Computed values

Calculations on PbGaF5 (C2/c) with HLE17 yield a hole effective mass (harmonic mean over directions) of 2.875 m_e.